orthorhombic Co3GeN in Cmcm, #63 | r2SCAN | net magnetization: 0.00 μ_B/atom
RbLiSbCl6 in P312 | r2SCAN+rVV10 shifted to the HSE06 gap | n∞: 1.84 | high-frequency dielectric constant: 3.39 | index of refraction at 589 nm: 1.89 | long-wavelength birefringence: 0.016 | birefringence Δn at 589 nm: 0.076 | E_onset (direct absorption, α = 1/μm): 1.01 eV